At the HSE06 level, Mn on Hf's site in HfSiO4 [I41/amd] (charge +2, spin 5/2, about Cs symmetry, nucleus: Mn with 6 O at 1.85 to 2.07 Å, part of the defect and with the most spin) (remark: transition-metal guests' couplings missed their lab check; the orbital term is left out, and may be large) shows a smallest-magnitude principal value of the ⁵⁵Mn hyperfine tensor of -81.6 MHz, a ⁵⁵Mn principal hyperfine coupling constant of intermediate magnitude of -86.7 MHz, a ⁵⁵Mn hyperfine matrix eigenvalue with the largest absolute value of -86.9 MHz and a contact hyperfine coupling of manganese-55 arising from core spin polarization of -158 MHz.